DFT results

Compound & Case & Method & Remark & Result \\
\hline
amorphous In-Ga-Zn oxide (In:Ga:Zn = 3:1:2) & In atom (bonded to 5 O; 3.38 Å from the defect) at an O vacancy holding one H (charge +1; as H on metal; the missing O was bonded to 2 In, 1 Ga and 1 Zn; nearest metals Zn at 2.0 Å, In at 2.1 Å, Ga at 2.3 Å, In at 2.5 Å and Zn at 3.2 Å) & DFT (r2SCAN) & such values missed their lab check, which had only other elements; a learned potential made the glass & ¹¹⁵In quadrupolar coupling constant C_Q 112 MHz; electric field gradient asymmetry parameter 0.68 \\
a-InGaZnO4 (cooling rate 3 K/ps) & In atom (bonded to 6 O at 2.14 to 2.29 Å), defect-free, quenched sample 8 & r2SCAN with semicore states & such values missed their lab check, which had only other elements; a learned potential made the glass & ¹¹⁵In quadrupolar coupling constant C_Q 148 MHz \\
amorphous In-Ga-Zn oxide (In:Ga:Zn = 2:2:1) & In atom (bonded to 6 O; 3.34 Å from the defect) at interstitial H (charge +1; as a hydroxyl; nearest metals Zn at 2.5 Å, Zn at 2.6 Å, Ga at 2.7 Å, In at 2.7 Å and In at 2.9 Å) & LAK on r2SCAN geometries & such values missed their lab check, which had only other elements; a learned potential made the glass & ¹¹⁵In quadrupolar coupling constant C_Q 116 MHz \\
amorphous indium gallium zinc oxide with an atomic ratio of In:Ga:Zn = 5:1:3 & In atom (neighbours O at 2.10, 2.10, 2.13, 2.22 and 2.23 Å; H at 2.02 Å; nearest metal Zn at 3.26 Å; 2.02 Å from the defect) at interstitial H (charge -1; as H on metal; nearest metals In at 2.0 Å, In at 2.0 Å, Zn at 2.4 Å, Zn at 2.8 Å and In at 3.6 Å) & HSE06 on r2SCAN geometries & such values missed their lab check, which had only other elements; a learned potential made the glass; usually not the lowest form at this charge & ¹¹⁵In quadrupolar coupling constant C_Q 122 MHz; electric field gradient asymmetry parameter 0.74 \\
amorphous indium gallium zinc oxide with an atomic ratio of In:Ga:Zn = 3:1:1 & In atom (bonded to 5 O; 2.57 Å from the defect) at an O vacancy holding one H (charge -1; as H on metal; the missing O was bonded to 3 In and 1 Ga; nearest metals Ga at 1.7 Å, In at 2.4 Å, In at 2.6 Å, In at 2.9 Å and In at 3.4 Å) & LAK on r2SCAN geometries & such values missed their lab check, which had only other elements; a learned potential made the glass; it may ionize in a larger cell; metals trap two of the electrons, and in HSE06 such forms are almost never as stable as charge +1; includes a lasting rearrangement of the glass & ¹¹⁵In quadrupolar coupling constant C_Q 233 MHz \\
amorphous In-Ga-Zn oxide (In:Ga:Zn = 1:3:2) & In atom (bonded to 6 O; to 5 O without the defect; 3.74 Å from the defect) at an O vacancy holding one H (charge +1; as H on metal; the missing O was bonded to 3 Ga and 1 Zn; nearest metals Ga at 1.8 Å, Ga at 2.2 Å, Ga at 2.3 Å, Zn at 2.3 Å and Ga at 2.9 Å) & DFT (r2SCAN) & such values missed their lab check, which had only other elements; a learned potential made the glass & ¹¹⁵In quadrupolar coupling constant C_Q 243 MHz; electric field gradient asymmetry parameter 0.46 \\
amorphous indium gallium oxide with an atomic In:Ga ratio of 1:1 & In atom (bonded to 6 O; 3.14 Å from the defect) at interstitial H (charge -1; as a hydroxyl; nearest metals Ga at 2.5 Å, In at 2.7 Å, Ga at 2.8 Å, In at 3.1 Å and Ga at 3.3 Å) & DFT (r2SCAN) & such values missed their lab check, which had only other elements; a learned potential made the glass; it may ionize in a larger cell; metals trap two of the electrons, and in HSE06 such forms are almost never as stable as charge +1; includes a lasting rearrangement of the glass & ¹¹⁵In quadrupolar coupling constant C_Q 244 MHz; electric field gradient asymmetry parameter 0.30 \\
amorphous indium gallium zinc oxide with an atomic ratio of In:Ga:Zn = 1:1:2 & In atom (bonded to 4 O; 3.81 Å from the defect) at an O vacancy (charge 0; the missing O was bonded to 2 Ga and 1 Zn; nearest metals Ga at 1.6 Å, Ga at 1.6 Å, Zn at 2.4 Å, Zn at 3.2 Å and Zn at 3.6 Å) & HSE06 on r2SCAN geometries & such values missed their lab check, which had only other elements; a learned potential made the glass & ¹¹⁵In quadrupolar coupling constant C_Q -196 MHz \\
amorphous indium gallium zinc oxide with an atomic ratio of In:Ga:Zn = 5:1:6 & In atom (with a share of the trapped electrons; neighbours O at 2.07, 2.20 and 2.41 Å; H at 2.19 Å; nearest metal Zn at 2.61 Å; 2.18 Å from the defect) at an O vacancy holding one H (charge -1; as H on metal; the missing O was bonded to 1 In, 1 Ga and 1 Zn; nearest metals Ga at 1.6 Å, In at 2.2 Å, Zn at 2.9 Å, In at 3.3 Å and In at 3.5 Å) & LAK on r2SCAN geometries & such values missed their lab check, which had only other elements; a learned potential made the glass; it may ionize in a larger cell; metals trap two of the electrons, and in HSE06 such forms are almost never as stable as charge +1 & ¹¹⁵In quadrupolar coupling constant C_Q -296 MHz; electric field gradient asymmetry parameter 0.42 \\
amorphous indium gallium zinc oxide with an atomic ratio of In:Ga:Zn = 10:1:1 & In atom (bonded to 5 O; to 4 O without the defect; 2.90 Å from the defect) at interstitial H (charge -1; as a hydroxyl; nearest metals In at 2.6 Å, In at 2.6 Å, In at 2.8 Å, In at 2.9 Å and In at 3.0 Å) & DFT (r2SCAN) & such values missed their lab check, which had only other elements; a learned potential made the glass; it may ionize in a larger cell; metals trap two of the electrons, and in HSE06 such forms are almost never as stable as charge +1; includes a lasting rearrangement of the glass & ¹¹⁵In quadrupolar coupling constant C_Q 101 MHz; electric field gradient asymmetry parameter 0.41 \\
amorphous In2O3 & In atom (bonded to 6 O at 2.07 to 2.28 Å) (the lower in coupling of 2 such), defect-free, quenched sample 2 & LAK on r2SCAN geometries & such values missed their lab check, which had only other elements; a learned potential made the glass & ¹¹⁵In quadrupolar coupling constant C_Q -111 MHz \\
amorphous indium gallium oxide with an atomic In:Ga ratio of 3:1 & In atom (bonded to 5 O; 3.95 Å from the defect) at interstitial H (charge -1; as H on metal; nearest metals In at 1.8 Å, In at 2.1 Å, In at 3.1 Å, In at 3.5 Å and In at 3.7 Å) & DFT (r2SCAN) & such values missed their lab check, which had only other elements; a learned potential made the glass; usually not the lowest form at this charge & ¹¹⁵In quadrupolar coupling constant C_Q 238 MHz; electric field gradient asymmetry parameter 0.48 \\
amorphous indium zinc oxide with an atomic In:Zn ratio of 1:1 & In atom (bonded to 6 O at 2.14 to 2.28 Å), defect-free, quenched sample 4 & r2SCAN with semicore states & such values missed their lab check, which had only other elements; a learned potential made the glass & ¹¹⁵In quadrupolar coupling constant C_Q 150 MHz \\
amorphous indium gallium zinc oxide with an atomic ratio of In:Ga:Zn = 4:1:1 & In atom (bonded to 6 O; to 5 O without the defect; 3.50 Å from the defect) at an O vacancy holding one H (charge +1; as H on metal; the missing O was bonded to 4 In; nearest metals In at 2.0 Å, In at 2.1 Å, In at 2.2 Å, In at 2.8 Å and In at 3.7 Å) & LAK on r2SCAN geometries & such values missed their lab check, which had only other elements; a learned potential made the glass & ¹¹⁵In quadrupolar coupling constant C_Q -209 MHz \\